First-principles data

L12 ZnPt3 (space group Pm-3m) (on the lattice of MnPt3) was studied in r²SCAN, where its DOS within ~0.2 eV of E_F equals 0.812 states/eV per atom and its average v_F equals 4.724 10⁵ m/s.
VWCN (space group R3m) was studied in r2SCAN+rVV10, where its DOS within ~0.2 eV of E_F equals 0.430 states/eV per atom and its average v_F equals 4.613 10⁵ m/s.
Within r2SCAN+rVV10, Mn₂SrP₂ (space group P-3m1, no. 164) (remark: doubtful: it relaxed to a cell whose proportions differ from the given one's by over 8%) is found to have a DOS within ~0.2 eV of E_F of 0.324 states/eV per atom, a spin polarization near the Fermi level of -33.85 % and a largest single-site spin moment (m_max) of 4.307 μ_B.
Within r²SCAN, RuIr5 (space group C2/m) (-2.4% uniaxial strain along [001]) is found to have a DOS within ~0.2 eV of E_F of 0.799 states/eV per atom, a total energy per atom referenced to zero strain of 16.64 meV per atom and a σ_uniaxial (tensile > 0) of -16.18 GPa.
La2WMoN6 (space group Pmm2) (-1.2% uniaxial strain along [010]) was studied in RPBE, where its DOS within ~0.2 eV of E_F equals 0.088 states/eV per atom.
MoTi₄N₅ (space group R-3m, no. 166) (+3% [0001] uniaxial strain, lateral dimensions fixed) was studied in GGA-PBE, where its DOS within ~0.2 eV of E_F equals 0.442 states/eV per atom.
Within rev-vdW-DF2, AgW₃ (space group P2/m, no. 10) is found to have a DOS within ~0.2 eV of E_F of 0.641 states/eV per atom.
AgInSe (space group P4/mmm, no. 123) (under an applied pressure of 15 GPa) was studied in GGA-PBEsol, where its DOS within ~0.2 eV of E_F equals 0.342 states/eV per atom and its average v_F equals 8.289 10⁵ m/s.
Within r²SCAN, AlMo₂ (space group Fm-3m, no. 225) is found to have a DOS within ~0.2 eV of E_F of 1.194 states/eV per atom and an average v_F of 3.440 10⁵ m/s.
BiMg (space group P-6m2, no. 187) (under biaxial strain of +1% in the (0001) plane) was studied in LDA, where its DOS within ~0.2 eV of E_F equals 0.507 states/eV per atom, its average v_F equals 10.15 10⁵ m/s, its total energy per atom referenced to zero strain equals 1.127 meV per atom and its average in-plane normal stress (+ tensile, − compressive) equals 0.204 GPa.
AuMg₆Sb (space group Amm2, no. 38) (in the Mg₆CuSb lattice) was studied in GGA-PBEsol, where its DOS within ~0.2 eV of E_F equals 0.328 states/eV per atom.
Mo₂WNb (space group Cmm2, no. 35) (+3% [100] uniaxial strain) was studied in WC, where its DOS within ~0.2 eV of E_F equals 0.511 states/eV per atom and its average v_F equals 6.704 10⁵ m/s.
PdCo₂Mn (space group P4mm, no. 99) (+2% [110] uniaxial strain) was studied in GGA-PBE, where its DOS within ~0.2 eV of E_F equals 0.731 states/eV per atom, its average v_F equals 2.948 10⁵ m/s, its spin polarization near the Fermi level equals -51.24 % and its largest single-site spin moment (m_max) equals 3.441 μ_B.
Pt₃SSe₅ (space group P3m1, no. 156) was studied in PBE+D3(BJ), where its DOS within ~0.2 eV of E_F equals 0.226 states/eV per atom.
Within GGA-PBE, WTaCN (space group R3m, no. 160) is found to have a DOS within ~0.2 eV of E_F of 0.322 states/eV per atom and an average v_F of 6.648 10⁵ m/s.
HfZr4C2N3 (space group R-3m) (+3.6% uniaxial strain along [0001]) was studied in r2SCAN+rVV10, where its DOS within ~0.2 eV of E_F equals 0.255 states/eV per atom.
Within r2SCAN+D3(BJ), WTaS₂Se₂ (space group P-6m2, no. 187) (under biaxial strain of -1.5% in the (0001) plane) is found to have a DOS within ~0.2 eV of E_F of 0.412 states/eV per atom, a total energy per atom referenced to zero strain of 7.180 meV per atom and an average in-plane normal stress (+ tensile, − compressive) of -3.963 GPa.
Within PBE+D3(BJ), rock-salt LuTe (space group Fm-3m) is found to have a DOS within ~0.2 eV of E_F of 0.531 states/eV per atom and an average v_F of 8.429 10⁵ m/s.
Ni₃PtGe₂Si₂ (space group Pm, no. 6) was studied in r²SCAN, where its DOS within ~0.2 eV of E_F equals 0.275 states/eV per atom.
PtNi₂Co (space group P2/m, no. 10) was studied in LDA, where its DOS within ~0.2 eV of E_F equals 1.403 states/eV per atom, its average v_F equals 2.570 10⁵ m/s, its spin polarization near the Fermi level equals -65.57 % and its largest single-site spin moment (m_max) equals 1.639 μ_B.
Within r²SCAN, VHfN₂ (space group P-6m2, no. 187) is found to have a DOS within ~0.2 eV of E_F of 0.432 states/eV per atom and an average v_F of 3.357 10⁵ m/s.
Within GGA-PBE, ZrTa3C4 (space group R-3m) is found to have a DOS within ~0.2 eV of E_F of 0.281 states/eV per atom.
Bi₂Te (space group P4/nmm, no. 129) (in the Sb₂Te lattice) was studied in LDA, where its DOS within ~0.2 eV of E_F equals 0.601 states/eV per atom.
Within revPBE, WZrSiN (space group R3m, no. 160) is found to have a DOS within ~0.2 eV of E_F of 0.610 states/eV per atom and an average v_F of 3.540 10⁵ m/s.
Within GGA-PBEsol, V₆GeGa (space group Pm-3, no. 200) is found to have a DOS within ~0.2 eV of E_F of 1.621 states/eV per atom, a spin polarization near the Fermi level of -10.06 % and a largest single-site spin moment (m_max) of 0.168 μ_B.
Within r²SCAN, Pb₂AgAu (space group Fm-3m, no. 225) is found to have a DOS within ~0.2 eV of E_F of 0.400 states/eV per atom and an average v_F of 8.743 10⁵ m/s.
Within r²SCAN, FeSrNO₂ (space group P4/mmm, no. 123) is found to have a DOS within ~0.2 eV of E_F of 0.406 states/eV per atom, a spin polarization near the Fermi level of 40.01 % and a largest single-site spin moment (m_max) of 2.682 μ_B.
Within GGA-PBE, Cu₂Sc (space group I4/mmm, no. 139) (+1.6% biaxial strain in (001), no Poisson relaxation) is found to have a DOS within ~0.2 eV of E_F of 0.403 states/eV per atom, an average v_F of 4.965 10⁵ m/s, a total energy per atom referenced to zero strain of 4.792 meV per atom and an average in-plane normal stress (+ tensile, − compressive) of 3.168 GPa.
Zr₂HfC₃ (space group P-3m1, no. 164) was studied in WC, where its DOS within ~0.2 eV of E_F equals 0.149 states/eV per atom.
Within GGA-PBEsol, LaSr (space group Cmmm, no. 65) is found to have a DOS within ~0.2 eV of E_F of 1.637 states/eV per atom and an average v_F of 2.392 10⁵ m/s.
Li3La (space group Fm-3m) was studied in WC, where its DOS within ~0.2 eV of E_F equals 1.239 states/eV per atom and its average v_F equals 2.067 10⁵ m/s.
Within RPBE, Ga₂Co₃Ag₂Fe₃ (space group P4mm, no. 99) (in the Fe₃Rh₂Co₃Ga₂ lattice) is found to have a DOS within ~0.2 eV of E_F of 0.637 states/eV per atom, a spin polarization near the Fermi level of -49.16 % and a largest single-site spin moment (m_max) of 2.842 μ_B.